| formula | system | method | remark | result |
|---|---|---|---|---|
| heavily germanium-doped ZnO (P63mc, 6.25% of the zinc replaced, 2.6×10²¹ dopant atoms/cm³) | periodic charge-neutral doping, pristine r2SCAN lattice constants, SOC not included | LAK on r²SCAN geometries | not checked against measurements | shift on doping of the lowest level into which the valence band edge splits -0.441 eV; spectral weight of the lowest level into which the valence band edge splits 9 %; shift on doping of the second-lowest level into which the valence band edge splits 0.153 eV; spectral weight of the second-lowest level into which the valence band edge splits 62 % |
| heavily germanium-doped GaN (P63mc, 2.78% of the nitrogen replaced, 1.2×10²¹ dopant atoms/cm³) | periodic charge-neutral doping, pristine r2SCAN lattice constants, SOC not included | TASK on r²SCAN geometries | not checked against measurements; the valence band edge is ill-defined | shift on doping of the lowest level into which the valence band edge splits (majority spin) -0.137 eV; spectral weight of the lowest level into which the valence band edge splits (majority spin) 75 %; shift on doping of the second-lowest level into which the valence band edge splits (majority spin) 1.130 eV; spectral weight of the second-lowest level into which the valence band edge splits (majority spin) 18 % |
| heavily Al-doped 4H-SiC (P6_3mc) with 2.78% substitution on the C sublattice (1.3×10²¹ cm⁻³) | ordered neutral k-site dopants, 4 Si neighbors, undoped-host lattice (r2SCAN), site sym. 3m, w/o SOC | DFT (r2SCAN) | not checked against measurements; another form is close in energy, and other methods may prefer it | shift on doping of the lowest level into which the valence band edge splits (majority spin) -0.174 eV; spectral weight of the lowest level into which the valence band edge splits (majority spin) 78 %; shift on doping of the second-lowest level into which the valence band edge splits (majority spin) 1.340 eV; spectral weight of the second-lowest level into which the valence band edge splits (majority spin) 15 % |
| F-43m 3C-SiC with 0.926% Sn occupancy of the C site (4.5×10²⁰ cm⁻³) | periodic charge-neutral doping, pristine r2SCAN lattice constants, SOC not included | LAK on r²SCAN geometries | not checked against measurements | shift on doping of the lowest level into which the valence band edge splits -0.081 eV; spectral weight of the lowest level into which the valence band edge splits 85 %; shift on doping of the second-lowest level into which the valence band edge splits 0.819 eV; spectral weight of the second-lowest level into which the valence band edge splits 11 % |
| heavily B-doped 4H-SiC (P6_3mc) with 6.25% substitution on the Si sublattice (3.0×10²¹ cm⁻³) | charge-neutral periodic doping, hexagonal site bonded to 4 carbon atoms, cell fixed to the undoped r2SCAN lattice, dopant site symmetry 3m, no spin-orbit interaction | TASK on r²SCAN geometries | not checked against measurements; another form is close in energy, and other methods may prefer it | shift on doping of the lowest level into which the valence band edge splits -0.407 eV; spectral weight of the lowest level into which the valence band edge splits 12 %; shift on doping of the second-lowest level into which the valence band edge splits 0.341 eV; spectral weight of the second-lowest level into which the valence band edge splits 86 % |
| InGaZnO4 (R3m) containing 3.1×10²¹ cm⁻³ of Y_Zn defects (25% of Zn sites) | crystalline, Ga and Zn in distinct layers, ordered neutral dopants, lattice constants fixed at pristine r2SCAN values, SOC neglected | HSE06 on r²SCAN geometries | not checked against measurements; the valence band edge is ill-defined | shift on doping of the lowest level into which the valence band edge splits -0.903 eV; spectral weight of the lowest level into which the valence band edge splits 25 %; shift on doping of the second-lowest level into which the valence band edge splits -0.756 eV; spectral weight of the second-lowest level into which the valence band edge splits 11 %; shift on doping of the third-lowest level into which the valence band edge splits -0.365 eV; spectral weight of the third-lowest level into which the valence band edge splits 27 % |
| S-substituted SnO2 (P42/mnm, O-site dopant fraction x = 2.08%, N_S = 1.1×10²¹ cm⁻³) | periodic array of neutral dopants, at the undoped r2SCAN lattice, site symmetry m, no spin-orbit coupling | LAK on r²SCAN geometries | not checked against measurements; another form is close in energy, and other methods may prefer it; the valence band edge is ill-defined | shift on doping of the lowest level into which the valence band edge splits -0.117 eV; spectral weight of the lowest level into which the valence band edge splits 71 %; shift on doping of the second-lowest level into which the valence band edge splits 0.313 eV; spectral weight of the second-lowest level into which the valence band edge splits 22 % |
| 2H-MoS2 (P63/mmc) doped on the S site to N/(N + S) = 6.25% (2.3×10²¹ cm⁻³) | layered bulk, neutral dopants in a periodic supercell, undoped r2SCAN+rVV10 lattice parameters, without SOC | TASK on r²SCAN+rVV10 geometries | not checked against measurements; its carriers are neither clearly free nor bound; the valence band edge is ill-defined | shift on doping of the lowest level into which the valence band edge splits -0.446 eV; spectral weight of the lowest level into which the valence band edge splits 49 %; shift on doping of the second-lowest level into which the valence band edge splits 0.839 eV; spectral weight of the second-lowest level into which the valence band edge splits 43 % |
| InGaZnO4 (R3m) containing 3.1×10²¹ cm⁻³ of Sc_Zn defects (25% of Zn sites) | crystalline, Ga and Zn in distinct layers, ordered neutral dopants, lattice constants fixed at pristine r2SCAN values, SOC neglected | DFT (r2SCAN) | not checked against measurements; the valence band edge is ill-defined | shift on doping of the lowest level into which the valence band edge splits -0.989 eV; spectral weight of the lowest level into which the valence band edge splits 10 %; shift on doping of the second-lowest level into which the valence band edge splits -0.884 eV; spectral weight of the second-lowest level into which the valence band edge splits 16 %; shift on doping of the third-lowest level into which the valence band edge splits -0.440 eV; spectral weight of the third-lowest level into which the valence band edge splits 43 % |
| F-43m 3C-SiC with 1.56% Al occupancy of the C site (7.6×10²⁰ cm⁻³) | periodic charge-neutral doping, pristine r2SCAN lattice constants, SOC not included | DFT (r2SCAN) | not checked against measurements | shift on doping of the lowest level into which the valence band edge splits (majority spin) -0.118 eV; spectral weight of the lowest level into which the valence band edge splits (majority spin) 85 %; shift on doping of the second-lowest level into which the valence band edge splits (majority spin) 1.167 eV; spectral weight of the second-lowest level into which the valence band edge splits (majority spin) 12 % |
| heavily Te-doped 4H-SiC (P6_3mc) with 6.25% substitution on the Si sublattice (3.0×10²¹ cm⁻³) | charge-neutral periodic doping, quasicubic site bonded to 4 carbon atoms, cell fixed to the undoped r2SCAN lattice, dopant site symmetry m, no spin-orbit interaction | TASK on r²SCAN geometries | not checked against measurements; its carriers are neither clearly free nor bound | shift on doping of the lowest level into which the valence band edge splits -0.204 eV; spectral weight of the lowest level into which the valence band edge splits 17 %; shift on doping of the second-lowest level into which the valence band edge splits -0.118 eV; spectral weight of the second-lowest level into which the valence band edge splits 74 % |
| B-doped 3C-SiC (F-43m) with 3.12% of the C sites substituted (1.5×10²¹ cm⁻³) | periodic charge-neutral doping, pristine r2SCAN lattice constants, SOC not included | TASK on r²SCAN geometries | not checked against measurements; its carriers are neither clearly free nor bound; the valence band edge is ill-defined | shift on doping of the lowest level into which the valence band edge splits (minority spin) -0.455 eV; spectral weight of the lowest level into which the valence band edge splits (minority spin) 29 %; shift on doping of the second-lowest level into which the valence band edge splits (minority spin) 0.375 eV; spectral weight of the second-lowest level into which the valence band edge splits (minority spin) 70 % |